First-principles data

optB88-vdW//r2SCAN+rVV10 run on a-SiO2 slab with 4.1 surface OH per nm², trichloro(propyl)silane adsorbed, surface cell area 1.45 nm² (remark: not checked against measurements; one patch of a glass that a learned potential made; the slab has a lower form) finished: molecular adsorption energy (negative if bound) = -1.09 eV
r2SCAN+rVV10 run on bare (110) face of tungsten, HfCl4 adsorbed on a full inhibitor layer of (dimethylamino)trimethylsilane (bound by SiMe3(NMe2) → SiC5H14N* + ½ H2; 2.0 per nm²), less one molecule per cell,, surface cell area 1.48 nm² (remark: not checked against measurements) finished: molecular adsorption energy (negative if bound) = -3.66 eV
RPBE//r2SCAN+rVV10 run on TiN(111), with a full layer of O in the places of the next N, and H on one O in three, carrying the product of O-H* + MoO2Cl2 → O-MoO2Cl* + HCl, H2 adsorbed, surface cell area 0.93 nm² (remark: not checked against measurements; includes a surface proton's move) finished: molecular adsorption energy (negative if bound) = 0.35 eV
HSE06-D3(BJ)//r2SCAN+rVV10 run on β-Si3N4(0001) surface terminated with 6.0 OH nm⁻² and 6.0 NH nm⁻², Mo(C6H6)2 adsorbed, surface cell area 1.50 nm² (remark: not checked against measurements; a structure isn't fully relaxed; the slab has a lower form) finished: molecular adsorption energy (negative if bound) = -0.76 eV
r2SCAN+rVV10 run on bare Ru(0001), (cyclopentadienyl)tris(dimethylamido)hafnium adsorbed on a full inhibitor layer of aniline (bound by aniline → C6H6N* + ½ H2; 1.9 per nm²), less one molecule per cell,, 1.57 nm² cell (remark: not checked against measurements) finished: molecular adsorption energy (negative if bound) = -2.56 eV
RPBE//r2SCAN+rVV10 run on bare (110) face of molybdenum, bis(cyclopentadienyl)ruthenium adsorbed, surface cell area 1.12 nm² (remark: not checked against measurements; crowded by its periodic images; the adsorbed molecule has a nearly broken bond) finished: molecular adsorption energy (negative if bound) = -1.14 eV
r2SCAN+rVV10 run on Si(110) covered by a monolayer of hydrogen (one atom bound to each uppermost Si), butanethiol adsorbed, surface cell area 1.25 nm² (remark: not checked against measurements) finished: molecular adsorption energy (negative if bound) = -0.38 eV
optB88-vdW//r2SCAN+rVV10 run on a-HfO2 slab with 6.7 surface OH per nm², MoO2Cl2 adsorbed on a full inhibitor layer of ethanol (bound by EtOH + OH* → C2H5O* + H2O; 5.9 per nm²), surface cell area 1.19 nm² (remark: not checked against measurements; one patch of a glass that a learned potential made) finished: molecular adsorption energy (negative if bound) = -0.69 eV
optB88-vdW//r2SCAN+rVV10 run on amorphous Al2O3 with 7.2 OH per nm², 1,3-diisopropylimidazol-2-ylidene adsorbed, 2.22 nm² cell (remark: not checked against measurements; one patch of a glass that a learned potential made; the slab has a lower form) finished: molecular adsorption energy (negative if bound) = -2.28 eV
RPBE//r2SCAN+rVV10 run on bare (111) face of copper, pinacolborane adsorbed, surface cell area 0.88 nm² (remark: not checked against measurements) finished: molecular adsorption energy (negative if bound) = 0.62 eV